Simulation summary

1. In at the coincidence-site-lattice interface Ru(0001)/β-Si3N4(0001), 1 solute per 1.58 nm², 25:3 surface unit cell match, twist angle 30°, Si3N4 strain 2.6% and 2.6%: DFT-r2SCAN (remark: not checked against measurements; an idealized interface, with no sites tried inside the Si3N4; may not be fully relaxed; the fracture surfaces are metastable; includes a transfer of charge that parted faces wouldn't have) free-surface segregation energy from a substitutional site in bulk Ru (negative if bound) (solute on the Si3N4 fracture surface) -1.48 eV